Simulation summary

Crystal, System, Theory, Remark, Bader partial charge on the reacting W atom in the transition-state structure [e], Bader partial charge on the reacting N atom in the transition-state structure [e], Bader partial charge on the reacting Hf atom in the transition-state structure [e], Bader partial charge on the reacting I atom in the transition-state structure [e]
clean (110) surface of tungsten, "reaction [C2H6N]* + HfI4 → I* + [C2H6N]HfI3 at a full inhibitor layer of bis(dimethylamino)dimethylsilane (bound by SiMe2(NMe2)2 → SiC4H12N* + C2H6N*; 1.3 per nm²), A = 1.48 nm² per cell", r2SCAN+rVV10, an unconfirmed saddle, 0.00, -1.18, 1.97, -0.52